alpha-As$_2$Te$_3$, (100) biaxial strain, ε = -0.8% / rev-vdW-DF2 / strain energy: 0.958 meV/atom / average in-plane normal stress (+ tensile, − compressive): -0.657 GPa
Ag1 Nb1 O4 Zn1 (I-4, No. 82), keeping the AgZnVO$_4$ lattice / r²SCAN50 / theoretical smallest valence-to-conduction band gap at the same k-point: 7.736 eV